We ran r2SCAN+rVV10 on the reaction SiH2Cl* → SiHCl* + H* (decomposition of an adsorbed fragment; the group's H moves to a surface Si atom that is three or more bonds from its site, and its Si atom bonds to a surface Si atom that is two bonds from its site) at the two atoms of one dimer (Si-SiH2Cl and Si-Cl) on otherwise clean Si(001)-2×1 (2.36 nm² cell) (remark: a bare dimer is flat rather than buckled in some state) and found that its zero-point correction to the activation barrier is -0.10 eV and its zero-point correction to the reaction energy is 0.01 eV.
When the gas-phase ligand exchange PtCl2(CO)2 + SiH3N(CH3)2 → Pt(N(CH3)2)Cl(CO)2 + SiH3Cl is calculated with ωB97X-D3(BJ), the Pt-N distance (new bond in the first product) is 2.02 Å, the Pt-N Mayer bond order (new bond in the first product) is 0.70, the Hirshfeld charge on the Pt in the first product is 0.35 e, the Si-Cl distance (new bond in the second product) is 2.05 Å, the Si-Cl Mayer bond order (new bond in the second product) is 1.13 and the Hirshfeld charge on the Si in the second product is 0.34 e.
We ran B3LYP-D4/C-PCM on the wet-etch step in which aqueous HF breaks the Si-O bond of SiH2(OSiH3)-OSiH3 (a cluster representing HSQ) (1 M etchant, 3 more waters treated explicitly, associative channel) (remark: this method missed its lab check) and found that its Gibbs energy rise at 25 °C (between the two points that set ωB97M-V's barrier) is 60.4 kJ/mol.
When a C_i center in wurtzite aluminum nitride (space group P6_3mc) (total magnetization (μB): 2 for q = 0, 1 for q = -1, metastable minimum for q = 0) is calculated with r2SCAN + one-dimensional multiphonon theory with HSE06 coupling (remark: the spin is unsure; other routes probably dominate; such values missed their lab check badly, and real capture can be far faster), the direct multiphonon capture cross-section at 300 K (hole capture at charge -1) is 3.2e-22 cm².
When a surface Ta atom (bonded to 5 N, and to O of the adsorbate; 0.6 Å below the adsorbate-free surface's top heavy atom) beside intact adsorbed iPrOH on bare cubic TaN(100), distorted (coverage 0.65 per nm²) is calculated with RPBE ΔSCF on r2SCAN+rVV10 geometries (remark: its lab check passed, but had no case like this; the thin slab distorts; the surface is metastable, as it has a lower form; the slab is probably too thin, so it may be 0.4 eV off; its calibration, in a metal, may not carry over), the core-level Ta 4f7/2 binding energy (from the Fermi level, calibrated to one measured line) is 23.80 eV.
When a Mn_Ga center in IGZO (space group P2/m) (Ga and Zn ordered in rows, charge 0, spin 2, about Cs symmetry, nucleus: Zn with 4 O at 1.97 to 2.03 Å, 3.13 Å from the atom with the most spin, mean of 2 alike) is calculated with r2SCAN on HSE06 geometries, the quadrupole coupling eQVzz/h of ⁶⁷Zn is 8.75 MHz and the net spin on the atom (in its Voronoi cell) is 0.003 electrons.
We ran detailed balance with unit sticking on RPBE//rev-vdW-DF2 on CH3NC(CH3)NCH2 on the Al/Co-terminated (110) surface of CoAl (remark: the same calculation in rev-vdW-DF2 missed its lab check on binding energies) and found that its log10 of the desorption rate constant in s⁻¹ (200 °C) is 8.1, its log10 of the desorption rate constant in s⁻¹ (300 °C) is 10.3 and its log10 of the desorption rate constant in s⁻¹ (400 °C) is 11.7.
When an O atom (neighbours Ga at 1.84 Å (which has 4 O), Ga at 1.92 Å (4 O), In at 2.09 Å (5 O); 2.4 Å from the defect) at an O vacancy (charge +2; the missing O was bonded to 2 In and 1 Ga; nearest metals In at 2.2 Å, In at 2.2 Å, Ga at 2.3 Å, Ga at 3.5 Å and Ga at 3.5 Å) in amorphous In-Ga oxide (In:Ga = 1:1) (1 eV broadening, energy scale calibrated to ZnO's measured peak) is calculated with LAK with a full core hole on r2SCAN geometries (remark: such values missed their lab check; a learned potential made the glass), the onset of the O K-edge absorption (where the cross-section reaches 0.25 Mb) is 532.36 eV, the centroid of the O K-edge absorption (over 528 to 548 eV) is 538.43 eV, the peak energy of the O K-edge absorption (1st of 3 peaks) is 535.0 eV, the peak energy of the O K-edge absorption (2nd of 3 peaks) is 536.7 eV and the peak energy of the O K-edge absorption (3rd of 3 peaks) is 538.6 eV.